Calculated properties

We ran HSE06-D3//r2SCAN+rVV10 on N2O adsorbed on silicon (100)-(2×1) terminated with one Cl per dimer atom (coverage 0.85 per nm², reacted: split into N2 (unbound) and O (on Si), 1 N-O bond opened) (remark: not checked against measurements; other products may be lower) and found that its reactive adsorption energy relative to the gas-phase molecule (negative = exothermic) is -4.75 eV. When In(NMe2)3 adsorbed on hydroxylated β-Ga2O3(010), with 5.8 terminal OH and 5.8 bridging OH per nm² (coverage 0.73 per nm², reacted: InC6H20N3 (with H2 from the surface, on O)) is calculated with rev-vdW-DF2//r2SCAN+rVV10 (remark: not checked against measurements; counts from the monomer, though the vapour can be largely dimers; other products may be lower), the reactive adsorption energy relative to the gas-phase molecule (negative = exothermic) is -3.17 eV. We ran rev-vdW-DF2 on adsorbed GaCl3 on bare Mo(110) (coverage 0.89 per nm², reacted: split into Ga (on Mo) and 3 × Cl (on Mo), 3 Ga-Cl bonds opened) (remark: the same calculation in r2SCAN+rVV10 missed its lab check; counts from the monomer, though the vapour can be largely dimers) and found that its reactive adsorption energy relative to the gas-phase molecule (negative = exothermic) is -5.58 eV. We ran rev-vdW-DF2//r2SCAN+rVV10 on XeF2 on hydroxylated hexagonal La2O3(0001) at 10.0 OH nm⁻² (coverage 0.83 per nm², reacted: split into Xe (unbound) and 2 × F (on La), 2 Xe-F bonds opened) (remark: not checked against measurements; one of several forms of this termination; the surface is metastable, as it has a lower form; other products may be lower) and found that its reactive adsorption energy relative to the gas-phase molecule (negative = exothermic) is -4.23 eV. We ran rev-vdW-DF2 on thiophene adsorbed on bare Ru(0001) (coverage 0.99 per nm², reacted: its S on 2 Ru, 1 of its C on 3 Ru, 3 of its C on 1 Ru, 1 of its H on 1 Ru, rearranged, and in the adsorbate 1 S-C bond opened) (remark: the same calculation in r2SCAN+rVV10 missed its lab check; other products may be lower) and found that its reactive adsorption energy relative to the gas-phase molecule (negative = exothermic) is -3.83 eV. We ran r2SCAN+rVV10 on SiH4(ads) on bare β-phase Mo2N(001) (coverage 0.69 per nm², reacted: split into SiH (on Mo) and 3 × H (on Mo), 3 Si-H bonds opened) (remark: this method missed its lab check; the surface is metastable, as it has a lower form; other products may be lower) and found that its reactive adsorption energy relative to the gas-phase molecule (negative = exothermic) is -3.10 eV. We ran HSE06-D3//r2SCAN+rVV10 on CF2 on the bare (101) surface of anatase TiO2 (coverage 0.86 per nm², reacted: split into CF (on O and Ti) and F (on Ti), 1 C-F bond opened) (remark: not checked against measurements; other products may be lower) and found that its reactive adsorption energy relative to the gas-phase molecule (negative = exothermic) is -2.33 eV. When trisilylamine adsorbed on bare TiN(111), ending in Ti (coverage 1.08 per nm², reacted: split into Si3NH7 (on Ti) and 2 × H (on Ti), 2 Si-H bonds opened) is calculated with r2SCAN+rVV10 (remark: this method missed its lab check; the slab's magnetism is unchecked; the slab's magnetism is probably much exaggerated; other products may be lower), the reactive adsorption energy relative to the gas-phase molecule (negative = exothermic) is -8.83 eV.